DFT results

| Formula | Symmetry | System | Theory | Remark | Overall reaction energy per atom removed [eV] |
|---|---|---|---|---|---|
| β-PbF2(111) | - | reaction Pb* + 2 F* + TMEDA(g) → Pb vacancy + PbF2(TMEDA)(g) (TMEDA = tetramethylethylenediamine) at a top Pb atom (originally bonded to 7 F), 1.35 nm² cell | rev-vdW-DF2//r2SCAN+rVV10 | not checked against measurements; the vacancy's form may be peculiar to r2SCAN+rVV10 | 2.01 |
| GaF<sub>3</sub>(01-12) plus one GaF<sub>3</sub> unit | - | reaction Ga* + 3 F* + 3 CH3OH(g) → Ga(OCH3)3(g) + 3 HF(g) at the added Ga atom (originally bonded to 6 F), 2.01 nm² cell | RPBE//r2SCAN+rVV10 | r2SCAN+rVV10 missed its lab check on which materials etch | 1.93 |
| InF<sub>3</sub> bulk phase | R-3c | etch reaction InF3(s) + Htfac(g) → InF2(tfac)(g) + HF(g) (tfac = trifluoroacetylacetonate) | r2SCAN+rVV10 | - | 2.83 |
| (-111) surface of HfF<sub>4</sub> | - | reaction Hf* + 4 F* + 3 SiCl4(g) → Hf vacancy + HfFCl3(g) + 3 SiFCl3(g) at a top Hf atom (originally bonded to 6 F), 1.78 nm² cell | r2SCAN+rVV10 | this method missed its lab check on which materials etch | 1.89 |